Simulation summary

Crystal; Method; Remark; Result
In2AsP(110)–Ru2Si interface; r²SCAN; -; interfacial energy 0.961 J/m2
P-4m2 AlGaAs2(112) [zincblende (110)] on Pnma LaGaO3(100); r2SCAN+rVV10 with HSE06 band edges; -; "valence-band edge of AlGaAs2 above that of LaGaO3 3.89 eV; conduction-band edge of AlGaAs2 above that of LaGaO3 0.133 eV"
LaAsTe(001) [Pnma]/MgTiO3(0001) [R-3] stack; r2SCAN+rVV10 with HSE06 band edges; -; "valence-band edge of LaAsTe above that of MgTiO3 4.55 eV; conduction-band edge of LaAsTe above that of MgTiO3 -0.266 eV"
MgV2O6(001) [C2/m]/Si(111) [Fd-3m] stack, lattice match 2; r2SCAN+rVV10 with HSE06 band edges; -; "valence-band edge of MgV2O6 above that of Si -2.99 eV; conduction-band edge of MgV2O6 above that of Si -0.121 eV"
Cu2SiS3(010) [Cc]/InSb(110) [F-43m] stack; r2SCAN+rVV10 with HSE06 band edges; -; "valence-band edge of Cu2SiS3 above that of InSb -0.572 eV; conduction-band edge of Cu2SiS3 above that of InSb 1.85 eV"
Im-3m Ta(110) on Fm-3m K2O(111); r2SCAN+rVV10; -; "shortest nearest-neighbour distance across the interface 3.67 Å; interface dipole 2.87 eV"
Al(100) [Fm-3m]/KAlF4(001) [P4/mbm] interface; r2SCAN+rVV10; this method failed a lab check: work of separation; work of interfacial separation 0.147 J/m2
IrF3(0001) [R-3c]/Al2O3(0001) [R-3c] interface; r2SCAN+rVV10; -; "work of interfacial separation 3.10 J/m2; shortest nearest-neighbour distance across the interface 1.83 Å; interface dipole 1.12 eV"